Simulation summary

[PBE] ordered W0.75Mo0.25O3 [#75]: unit-cell edge length a = 5.309 Å, length of lattice vector c = 8.050 Å, theoretical density = 6.145 g/cm3, mean nearest-neighbour distance = 1.831 Å, min. Mo–1NN distance = 1.730 Å, longest Mo–X distance (X = first-shell neighbor) = 1.907 Å